DFT results

When Ti4CN2F2 [C2/m] is calculated with a learned potential, on a structure that the potential relaxed and DFT didn't, the volume by a learned potential, on a structure that it relaxed and DFT didn't is 10.84 Å³ per atom, the formation energy by a learned potential, on a structure that it relaxed and DFT didn't is -1.947 eV per atom and the energy above rivals by a learned potential, on a structure that it relaxed and DFT didn't is 164 meV per atom. When Mn3C [P6_322, #182] is calculated with r²SCAN, the density is 6.26 g/cm³, the energy above competing phases is 60 meV/atom, the cohesive energy is 4.34 eV/atom and the states at Fermi level is 0.73 per eV per atom. Measurements on Mn3C (Pnma) find a density of 7.53 g/cm³ (X-ray). We ran HSE06 on Mg2TiNbO5N [P1, #1] and found that its theoretical least direct gap is 4.33 eV and its theoretical band gap with spin-orbit coupling is 4.25 eV. When Ga2TiS4 [P-3m1] (double counting: fixed, bands: pbesol, kelvin: 600) is calculated with PBEsol+DMFT at 600 K with a fixed double counting, the magnetic ions' share of the states at the poorer edge of the gap by DMFT, taken as 0 if there is no gap or a wide band sets it is 0.00 %.